DFT results

| Crystal | Symmetry | Theory | Remark | E_form [eV per atom] |
|---|---|---|---|---|
| cubic ordered LiBr0.75Cl0.25 | Pm-3m | PBEsol | - | -1.71 |
| Ga3InSb4 | R3m | WC | - | -0.10 |
| orthorhombic Pb2AsTaO6 | Amm2 | LDA | doubtful: it includes the strain energy of another functional's geometry | -2.01 |
| LaYSc2O6 | I-42m | LDA | doubtful: it includes the strain energy of another functional's geometry | -3.84 |
| orthorhombic ordered Hf0.5Zr0.5Se2 | Pmmn | PBE | - | -1.06 |
| trigonal ordered Cd0.5Zn0.5O | P3m1 | LDA | doubtful: it includes the strain energy of another functional's geometry | -1.29 |
| rhombohedral ZrSi3C4 | R3m | r2SCAN+rVV10 | doubtful: it includes the strain energy of another functional's geometry | -0.18 |
| tetragonal ordered SrTi0.5Zr0.5O3 | P4/mmm | PBE | - | -3.19 |
| rhombohedral BaPbF4 | R-3m | SevenNet-l3i5 (machine-learned potential) | - | -3.17 |
| orthorhombic ordered Sn0.125Ge0.875 | Pmm2 | PBE | - | 0.02 |
| GaAl3O6 | Cm | MACE-MPA-0+D3(BJ) (machine-learned potential) | - | -2.82 |
| trigonal PbSi5Ge6 | P3m1 | MS2 | doubtful: it includes the strain energy of another functional's geometry | 0.15 |